Simulation summary

Task: estimate the r2SCAN result for the point defect Pt_{Au} in Au2CaCuIn3Y2 in Cm (1 in every 6 substituted).
Answer: density of states within about 0.4 eV of the Fermi level 0.457 states/eV per atom

Task: estimate the r2SCAN result for AgAs2Na5S8 in Pm (remark: doubtful).
Answer: extinction coefficient at 589 nm 0.015

Task: estimate the optB88-vdW result for Ag2S3Sc2Se5Ti2 in Cm (remark: doubtful: it includes the strain energy of another functional's geometry).
Answer: energy of mixing from ScAgTiS4 and ScAgTiSe4 in the Imma structure 6.118 meV/atom

Task: estimate the HSE06 result for Hf substituting for Sc in ScAu in Pm-3m (1 in 16).
Answer: density of states within about 0.4 eV of the Fermi level 0.515 states/eV per atom